First-principles data

At the HSE06-D3(BJ)//r2SCAN+rVV10 level, the reaction N-H* + InMe3 → N-InMe2* + CH4 (first ligand exchange) on GaN(10-10) with every surface Ga capped by one NH2 and every surface N by one H (0.99 nm² supercell) shows a calculated pre-reaction bandgap of the thin slab with surface states included of 3.57 eV, a highest occupied orbital energy E_HOMO of the unreacted slab (vacuum level at zero) of -5.72 eV, an energy of the slab's lowest unoccupied state relative to the vacuum level before reaction of -2.15 eV, a calculated band gap E_g of the thin slab with surface states at the transition-state geometry of 2.19 eV, a calculated post-reaction bandgap of the thin slab with surface states included and any volatile product desorbed of 2.96 eV and a top of the slab's occupied states referenced to vacuum after the step once any gaseous product has left of -5.71 eV.

At the HSE06-D3(BJ)//r2SCAN+rVV10 level, the reaction I* + H* → HI(g) (recombinative desorption) at the two atoms of one dimer (Ge-I and Ge-H) on otherwise saturated Cl/Si(001)-(2×1) surface (2.36 nm² supercell) (remark: its k-points omit Γ, so the gap may be too wide) shows a calculated pre-reaction bandgap of the thin slab with surface states included of 2.29 eV, a highest occupied orbital energy E_HOMO of the unreacted slab (vacuum level at zero) of -6.64 eV, an energy of the slab's lowest unoccupied state relative to the vacuum level before reaction of -4.35 eV, a calculated band gap E_g of the thin slab with surface states at the transition-state geometry of 2.04 eV, a calculated post-reaction bandgap of the thin slab with surface states included and any volatile product desorbed of 1.65 eV and a top of the slab's occupied states referenced to vacuum after the step once any gaseous product has left of -6.44 eV.

According to HSE06-D3(BJ)//r2SCAN+rVV10, the etch step (*O)2SiF2 + HF(g) + NH3(g) → (*O)SiF3 + *OH + NH3(g) (HF breaking the Si-O back bond, with NH3 as the proton's relay; once the site has reacted with 1 HF) on α-quartz SiO2(10-10) surface with 7.6 vicinal Si-OH groups per nm² (1.31 nm² surface cell) has a calculated pre-reaction bandgap of the thin slab with surface states of 7.31 eV, a slab valence band maximum (VBM) including surface states, relative to vacuum, before reaction of -9.24 eV, a slab LUMO energy vs. vacuum before the reaction step of -1.93 eV, a calculated E_g (thin slab with surface states, after the step, any gaseous product desorbed) of 7.35 eV, a top of the slab's occupied states relative to vacuum at the end of the step, with any evolved gas removed of -9.08 eV and a bottom of the slab's unoccupied states relative to vacuum at the end of the step, with any evolved gas removed of -1.73 eV.

At the r2SCAN+rVV10 level, the reaction SnCl4(g) → SnCl3* + Cl* (dissociative adsorption; SnCl3 goes to the Si rest atom and Cl to the Si adatom) at an adatom and the nearest rest atom (bare Si and bare Si) on clean adatom-reconstructed Si(111)-2×2 (1.54 nm² supercell) (remark: its k-points omit Γ, so the gap may be too wide) shows a calculated pre-reaction bandgap of the thin slab with surface states included of 0.79 eV and a calculated band gap of the thin slab with adsorbed products (surface states included) of 0.70 eV.

At the r2SCAN+rVV10 level, the etch step (*N)2(*NH)SiF + HF(g) + H2O(g) → (*N)2SiF2 + *NH2 + H2O(g) (HF breaking the Si-N back bond (to *NH), with H2O as the proton's relay) on amorphous Si3N4 with 4.3 NH2 and 4.3 NH per nm² (at the Si that starts bonded to F at 1.61, N at 1.70, N at 1.78 and N at 1.82 Å, whose 1.70 Å bond breaks, 1.16 nm² cell) (remark: one patch of a glass that a learned potential made; one site of one small amorphous model; the surface is metastable, as it has a lower form) shows a calculated pre-reaction bandgap of the thin slab with surface states of 3.86 eV.

According to HSE06-D3(BJ)//r2SCAN+rVV10, the etch step (*Ge)2(*GeF)GeF + H2O(g) → (*Ge)2(*GeF)Ge(OH) + HF(g) (H2O replacing F) on Ge(100)-(2×1), with one F on each dimer atom (1.28 nm² cell) (remark: its k-points omit Γ, so the gap may be too wide) has a calculated pre-reaction bandgap of the thin slab with surface states of 1.74 eV, a slab valence band maximum (VBM) including surface states, relative to vacuum, before reaction of -7.59 eV, a slab LUMO energy vs. vacuum before the reaction step of -5.85 eV, a calculated energy gap E_g of the thin slab with its surface states at the transition state of 1.70 eV, a calculated E_g (thin slab with surface states, after the step, any gaseous product desorbed) of 1.74 eV and a top of the slab's occupied states relative to vacuum at the end of the step, with any evolved gas removed of -7.22 eV.

According to r2SCAN+rVV10, the reaction AlMe2(OiPr) → AlMe(OiPr)* + Me* (dissociative adsorption) on bare α-Al2O3(0001) (1.37 nm² supercell) has a calculated pre-reaction bandgap of the thin slab with surface states included of 5.36 eV and a calculated band gap of the thin slab with adsorbed products (surface states included) of 5.17 eV.

According to r2SCAN+rVV10, the reaction WF6 → WF5* + F* (dissociative adsorption) on clean amorphous InGaZnO4 surface (1.16 nm² supercell) (remark: one patch of a glass that a learned potential made) has a calculated pre-reaction bandgap of the thin slab with surface states included of 1.92 eV.